Calculations on C$_{12}$H$_{14}$O$_2$ (P-1, no. 2) with r2SCAN+rVV10 yield a number of 2p electrons per carbon atom in filled states of 2.8, a band center ε_2p − E$_{VBM}$ of occupied C states of -5.00 eV, a number of 1s electrons per hydrogen atom in filled states of 0.7, a band center ε_1s − E$_{VBM}$ of occupied H states of -5.50 eV, a number of 2p electrons per oxygen atom in filled states of 4.5 and a band center ε_2p − E$_{VBM}$ of occupied O states of -3.95 eV.

Calculations on CoLa$_3$ (Cmcm, no. 63) with r2SCAN yield a density of 6.45 g cm⁻³.